Calculated properties

According to PBEsol+DMFT at 600 K with a fixed double counting, Ni2Pd2H (P4/mmm) (double counting: fixed, kelvin: 600) has a magnetic ions' share of the states at the poorer edge of the gap by DMFT, taken as 0 if there is no gap or a wide band sets it of 0.00 %.
At the r2SCAN+DMFT at 600 K with a fixed double counting level, Fe$_{6}$H (P4/nmm) (double counting: fixed, kelvin: 600) shows a magnetic ions' share of the states at the poorer edge of the gap by DMFT, taken as 0 if there is no gap or a wide band sets it of 0.00 %.
At the r2SCAN+DMFT at 600 K with J = 0.35 eV and a fixed double counting level, TiCrGe (P-62m) (j: 0.35, double counting: fixed, bands: r2scan, kelvin: 600) shows a magnetic ions' share of the states at the poorer edge of the gap by DMFT, taken as 0 if there is no gap or a wide band sets it of 0.00 %.
According to PBEsol+DMFT at 600 K, O$_{10}$SrV$_{4}$ (P$\bar{1}$) has a magnetic ions' share of the states at the poorer edge of the gap by DMFT, taken as 0 if there is no gap or a wide band sets it of 49 %.
At the r2SCAN+DMFT at 600 K with a fixed double counting level, Sr2Ti2RuN5 (Immm) (double counting: fixed, bands: r2scan, kelvin: 600) shows a magnetic ions' share of the states at the poorer edge of the gap by DMFT, taken as 0 if there is no gap or a wide band sets it of 0.00 %.
According to PBEsol+DMFT at 600 K with a fixed double counting, InMnTi$_{2}$ (Fm$\bar{3}$m) (double counting: fixed, bands: pbesol, kelvin: 600) has a magnetic ions' share of the states at the poorer edge of the gap by DMFT, taken as 0 if there is no gap or a wide band sets it of 0.00 %.
At the r2SCAN+DMFT at 600 K level, Mo$_{2}$O$_{5}$ (C2/c) (double counting: following, kelvin: 600) shows a magnetic ions' share of the states at the poorer edge of the gap by DMFT, taken as 0 if there is no gap or a wide band sets it of 30 %.
At the PBEsol+DMFT at 600 K with a fixed double counting level, Al$_{24}$MnTi$_{7}$ (P4mm) shows a magnetic ions' share of the states at the poorer edge of the gap by DMFT, taken as 0 if there is no gap or a wide band sets it of 0.00 %.